amorphous InGaZnO$_4$ cooled from the melt at 3 K/ps, O atom (bonded to 1 In, 2 Ga and 1 Zn at 1.86 to 2.23 Å), pristine structure from quench run 7
functional: r²SCAN
remark: such values missed their lab check; a learned potential made the glass; the sign means little, as η is near 1
quadrupole coupling C_Q of ¹⁷O: 3.14 MHz
field-gradient asymmetry η: 0.95